Simulation summary

r²SCAN+rVV10 run on CaSb2Te4 in R-3m finished: bulk modulus B_0 = 32 GPa
r²SCAN run on Fe3Co2NiSi2 in Amm2 finished: bulk modulus B_0 = 189 GPa
r²SCAN run on InGeSiP in Pmn21 finished: r2SCAN electronic dielectric constant = 11.81
HSE06 run on ZrPb2O6 in #58 finished: calculated minimum vertical gap between the valence and conduction bands = 1.74 eV, crystallographic density D_x = 8.24 g cm⁻³, energy above the convex hull of competing phases = 26 meV/atom
DD-RSH-CAM with spin-orbit coupling run on ordered KTl2LaSe0.25S2.75 in #6 finished: calculated E_g = 2.33 eV
r²SCAN run on Ca2Y2TeSe3 in R-3m finished: photon-energy span of the optically clear window above the lowest-lying plasmon mode = 0.00 eV, width of the photon-energy range with indefinite permittivity = 0.80 eV, CIE 1976 a,b chroma = 31, perceptual lightness L* = 53, CIE a* = 24, CIE b* = 20
r²SCAN run on WRu3 in P63/mmc, (10-13) surface finished: surface formation energy = 2.93 J m-2
HSEsol run on ordered Mg0.2Zn0.8Te in #82 finished: cell volume per atom = 28.9 Å^3/atom
ensemble Monte Carlo (on r²SCAN's valleys corrected by HSE06) run on InLiO2 in #141 finished: average electron velocity over the first 50 nm at 300 kV/cm = 1.61 10⁷ cm/s, drift velocity of electrons in an electric field of 300 kV/cm = 1.69 10⁷ cm/s
r²SCAN run on Zr24CrAl3N32 in #221, wavelength: 555, thickness: 200 finished: CIE a* = 5, CIE b* = -13, CIE 1976 a,b chroma = 14, planar-surface α_s = 45 %, visible light transmittance of a film 200 nm thick = 9 %, width of the photon-energy range with indefinite permittivity = 0.00 eV
r²SCAN+U run on NiZn4O5 in #1 finished: formation energy from the elements = -1.53 eV per atom
r²SCAN+U run on ordered K0.5Na0.5MoO2 in #166 finished: maximum atomic magnetic moment μ_max = 1.77 μ_B, saturation magnetization = 0.00 T, energy of the lowest non-ferromagnetic order relative to the ferromagnetic state = -86 meV per magnetic atom